Simulation summary

formula & symmetry & system & functional & remark & result \\
\hline
molybdenum phosphide (MoP) & P-6m2 & WC-type phase, stretched in the [0001] direction under uniaxial stress conditions & r²SCAN & - & transverse strain (perpendicular to the load and to [2-1-10], at 1% tensile strain) -0.3 %; transverse strain (perpendicular to the load and to [2-1-10], at 2.5% tensile strain) -0.7 %; transverse strain (perpendicular to the load and to [2-1-10], at 5% tensile strain) -1.4 %; transverse strain (perpendicular to the load and to [2-1-10], at 7.5% tensile strain) -2.1 %; transverse strain (perpendicular to the load and to [2-1-10], at 10% tensile strain) -3.0 %; transverse strain (perpendicular to the load and to [2-1-10], at 12.5% tensile strain) -4.0 % \\
CH3CH(CH3)OH adsorbed on Mo(110) precovered with 2.3 acac per nm² & - & 1.75 nm² cell, acac: acetylacetonate & optB88-vdW//rev-vdW-DF2 & the same calculation in rev-vdW-DF2 missed its lab check on clean surfaces; the layer has a lower arrangement that the search missed & adsorption energy (negative if bound) -0.66 eV \\
a-HfO2 (6.7 OH/nm²) with 1.7 HCl/nm² adsorbed & - & removal of one surface atom as H2O(g), surface unit cell of 1.20 nm² & RPBE//r2SCAN+rVV10 & not checked against measurements; a rebuilt layer, which a real surface needn't reach; an upper bound; one patch of a glass that a learned potential made & removal energy (at the easiest site found, with any ligands taken from the surface) 1.05 eV \\
Al(N(CH3)2)3 adsorbed on Al-terminated Ni2Al3(10-11) & - & - & rev-vdW-DF2 & - & zero-point energy change on adsorption 0.03 eV; work function change on adsorption (one adsorbate per 1.93 nm²) -0.32 eV; highest harmonic wavenumber of the adsorbate 3016 cm-1 \\
reaction Ni(tmeda)* → Ni(CH3N(CH3)CH2CHN(CH3)CH3)* + H* on Ni/Si-terminated NiSi(010) (axes b < a < c) & - & tmeda: tetramethylethylenediamine & harmonic transition-state theory on optB88-vdW//rev-vdW-DF2 & the same calculation in rev-vdW-DF2 missed its lab check on barriers; the barrier may be too low, as DFT didn't follow the whole path; the barrier may be far too high, as the path may not begin at the reactant's lowest pose & log10 of the forward rate constant in s⁻¹ (200 °C) 3.4; log10 of the forward rate constant in s⁻¹ (300 °C) 5.6; log10 of the forward rate constant in s⁻¹ (400 °C) 7.1; log10 of the backward rate constant in s⁻¹ (300 °C, per site at unit coverages) 0.7 \\
protonolysis reaction W(OH)2F4(g) + H2O(g) → W(OH)3F3(g) + HF(g) & - & - & transition-state theory with Eckart tunneling on ωB97M-V//ωB97X-D3(BJ) & this method missed its lab check on rates & log10 of the reaction probability per collision (100 °C, high-pressure limit) -13.7; log10 of the reaction probability per collision (200 °C, high-pressure limit) -12.1; log10 of the reaction probability per collision (300 °C, high-pressure limit) -11.1; log10 of the reaction probability per collision (400 °C, high-pressure limit) -10.3 \\
ZnO (P63mc) with As on 2.78% of the Zn sites (1.2×10²¹ cm⁻³) & - & periodic array of neutral dopants, at the undoped r2SCAN lattice, site symmetry m, no spin-orbit coupling & HSE06 on r2SCAN geometries & not checked against measurements; another form is close in energy, and other methods may prefer it & shift on doping of the lowest level into which the conduction band edge splits -2.133 eV; spectral weight of the lowest level into which the conduction band edge splits 12 %; shift on doping of the second-lowest level into which the conduction band edge splits 0.115 eV; spectral weight of the second-lowest level into which the conduction band edge splits 84 % \\
interstitial F atom beneath the RuAl(100) surface with Al termination & - & least strongly bound atom of the F adlayer (9.8 nm⁻², 7 per cell), lowest-energy site at a depth of up to 2.15 Å, other adatoms remaining on the surface & rev-vdW-DF2 & - & height of F above the clean surface's top atoms 0.02 Å; distance from F to the nearest Al 1.70 Å; distance from F to the nearest other F of the layer 2.45 Å; Bader charge of F -0.84 e \\
a shorted capacitor of wurtzite Al0.67Sc0.33N (0001) between Ti-ended TiN(111) electrodes & - & 8 cation planes thick, ordered alloy with zigzag chains of the rarer cation, rock-salt TiN strained to fit the film, abrupt single-domain model, with Hf in place of all the outermost cations at its top interface, polarized toward the top interface & r2SCAN+rVV10 & not checked against measurements; the electrode is strained by up to 5.6% & out-of-plane zero-field polarization of the structure in the film's middle (counted from the layered hexagonal structure) 107.0 μC/cm²; electric displacement field in the film's middle 108.1 μC/cm²; out-of-plane strain in the film's middle (relative to the bulk at the same in-plane lattice) 0.4 % \\
gallium arsenide (GaAs) & F-43m & Sb substituting for As at the Ga core of a 90° Shockley partial, Burgers vector 1/6⟨112⟩, line along ⟨110⟩, glide plane (111), core structure: glide set, with the double-period reconstruction, one defect per 16.0 Å of line & r²SCAN & - & distance from Sb to its nearest atom (at the core, charge 0) 2.63 Å; Löwdin charge of Sb (at the core, charge 0) 0.20 e; distance of its best site from the core's centre (charge 0) 4.2 Å; excess Voronoi volume of its best site in the clean core (charge 0) 8.1 % \\
amorphous InGaZnO_x (In/Ga/Zn molar ratio 1/3/6) & - & O atom (bonded to 1 In, 1 Ga and 1 Zn; 3.11 Å from the defect) at an O vacancy with one H 2.4 Å away (charge -1; as H on metal; the missing O was bonded to 2 In, 1 Ga and 1 Zn; the metals nearest to the vacant site are In at 1.7 Å, Ga at 1.9 Å, Zn at 2.3 Å, In at 2.6 Å and Zn at 3.4 Å) & HSE06 on r2SCAN geometries & such values missed their lab check; a learned potential made the glass; it may ionize in a larger cell; metals trap two of the electrons, and in HSE06 such forms are almost never as stable as charge +1 & quadrupole coupling C_Q of ¹⁷O 5.20 MHz \\
Ru(0001) with 0.25 ML of O in hcp hollows, (2×2) & - & band of the C-H stretch of CH3 bonded to C (the lower in wavenumber of 2 such; one mode per cell) at the reacting site after the step ZnEt2 → ZnEt* + Et*, 1.0 nm² supercell & GGA-PBEsol & the product may have lower forms & mean length of the stretching bonds 1.154 Å \\
SiO2 (amorphous, F coverage 4.1 nm⁻²) & - & etch step (*O)2SiF2 + HF(g) + H2O(g) → (*O)SiF3 + *OH + H2O(g) (HF breaking the Si-O back bond, with H2O as the proton's relay; once the site has reacted with 1 HF), Si site with initial bond lengths Si-F 1.56, 1.57 Å and Si-O 1.60, 1.60 Å, breaking the 1.60 Å bond, 1.45 nm² cell & rev-vdW-DF2//r2SCAN+rVV10 & r2SCAN+rVV10 missed its lab check on barriers; a barrierless path may exist; a higher saddle may lie on the way; one patch of a glass that a learned potential made; one site of one small amorphous model; the saddle covers only a later part of the step; the saddle covers only part of the step; the surface is metastable, as it has a lower form & reverse barrier (from the adsorbed products) 0.40 eV \\
bare Pt(111) & - & ordered monolayer of the alcohol C8H18O (R-OH → RO* + ½ H2, R = octyl), 5 molecules per nm², 1 per cell & rev-vdW-DF2 & this kind of calculation missed its lab check; such tilts were far too large & tilt of the tails from the surface normal 33 degrees \\
corundum (alumina) & - & Re_Al defect, total magnetization (μB): 0 for q = +4, 1 for q = +3 & DD-r2SCAN & an unsure charge correction; the carrier changes its orbital on the way; such barriers missed their lab check, and real ones can be far lower & classical capture barrier from the configuration-coordinate curves (hole capture at charge +3) 0.00 eV; Marcus capture barrier (hole capture at charge +3) 0.00 eV \\
zircon (ZrSiO4) & - & N_O–La_Zr pair, charge +1, spin 1/2, about C1 symmetry, nucleus: Zr with 8 O at 2.08 to 2.33 Å, 4.25 Å from the atom with the most spin & DD-PBE0 on HSE06 geometries & a lower, rearranged state exists; the isotropic part is numerically unsure by about 3 MHz; the isotropic part lacks core polarization & isotropic ⁹¹Zr hyperfine coupling a -11.2 MHz \\
bare β-Si3N4(0001) & - & surface Si atom (bonded to 3 N, and to F of the adsorbate; 0.4 Å below the adsorbate-free surface's top heavy atom) beside intact adsorbed octafluorocyclobutane, coverage 0.67 per nm² & PBEsol ΔSCF on r2SCAN+rVV10 geometries & its lab check passed, but had no case like this; the surface is metastable, as it has a lower form; at best metastable, as a reacted form is lower & core-level Si 2p3/2 binding energy (from the vacuum level of the adsorbate-free surface, calibrated to one measured line) 107.44 eV; core-level Si 2p3/2 binding-energy shift (relative to the substrate's own line) 0.71 eV \\
reaction AlCpI* → Al(Cp)* + I* on Al/Cu-terminated η2-CuAl(001) (axes b < c < a) & - & - & rev-vdW-DF2 & - & Al-I distance in the transition state (breaking bond) 4.69 Å; magnitude of the transition state's imaginary frequency (rigid slab) 7 cm-1; net Bader charge on the adsorbate in the transition state -1.34 e; zero-point correction to the forward barrier -0.09 eV \\
In–O bond cleavage by H3PO4 in the indium silicate cluster model In(OH)2(H2O)-OSi(OH)3 in aqueous solution & - & 1 M etchant, 3 more waters treated explicitly, bond from the metal to the incoming group forms first & ωB97M-V/SMD//B3LYP-D4 & this method missed its lab check; includes the metal's uptake of water; the metal may hold too few waters; forms with a further bridge, which can be much lower, were left out & electronic energy of the reactant complex relative to the separated reactants -150.6 kJ/mol; electronic energy of the first transition state relative to the separated reactants (In-O forms) -135.5 kJ/mol; electronic energy of the first intermediate relative to the separated reactants (with the bond whole and a new group other than water on the metal) -179.2 kJ/mol; electronic energy of the second transition state relative to the separated reactants (2 H transfers) -137.9 kJ/mol; electronic energy of the second intermediate relative to the separated reactants (with the bond whole and a new group other than water on the metal) -161.0 kJ/mol; electronic energy of the third transition state relative to the separated reactants (In-O breaks) -125.4 kJ/mol \\
gallium nitride (GaN) & P6_3mc & Ga-site Ca at an a-type TED, Burgers vector 1/3⟨11-20⟩, line along [0001], glide plane (1-100), core structure: 8 ring, one defect per 10.4 Å of line & HSE06 on r2SCAN geometries & the same calculation in r2SCAN missed its lab check in Si; the clean core has a lower form, which was corrected for; the core shifts or is rebuilt, so it depends on the defects' spacing & binding energy to the dislocation (positive if they attract, Fermi level 0.65 eV above the valence band) 3.56 eV; binding energy to the dislocation (positive if they attract, Fermi level 2.84 eV above the valence band) 3.07 eV \\
indium gallium zinc oxide (ZnInGaO4) & R3m & Co_In defect & HSE & this method missed its lab check on levels & emission width at 300 K (hole capture at charge -1) 0.60 eV \\
SiClI* dissociation to SiI* and Cl* on Mo/Si-terminated t-MoSi2(110) & - & - & harmonic transition-state theory on r2SCAN+rVV10//rev-vdW-DF2 & the same calculation in rev-vdW-DF2 missed its lab check on barriers & log10 of the forward rate constant in s⁻¹ (200 °C) 8.3; log10 of the forward rate constant in s⁻¹ (300 °C) 9.1; log10 of the forward rate constant in s⁻¹ (400 °C) 9.6; log10 of the backward rate constant in s⁻¹ (300 °C, per site at unit coverages) 6.6 \\
MgO & Fm-3m & Sc on Mg's site next to a vacancy of Mg, charge +2, spin 3/2, about C2v symmetry, nucleus: Sc with 6 O at 2.05 to 2.17 Å, part of the defect, 3.57 Å from the atom with the most spin & r2SCAN on HSE06 geometries & not checked against measurements & quadrupole coupling eQVzz/h of ⁴⁵Sc 6.62 MHz \\
the reaction cyclo[CH(O)CH2CH2CHCHCH2CH2CH]* + O* → cyclo[CCH(O)CH2CH2CHCHCH2CH2]* + OH* on Ir(100) & - & - & harmonic transition-state theory on RPBE//rev-vdW-DF2 & - & log10 of the forward rate constant in s⁻¹ (200 °C, per site at unit coverages) 6.6; log10 of the forward rate constant in s⁻¹ (300 °C, per site at unit coverages) 7.7; log10 of the forward rate constant in s⁻¹ (400 °C, per site at unit coverages) 8.5; log10 of the backward rate constant in s⁻¹ (300 °C, per site at unit coverages) 0.2 \\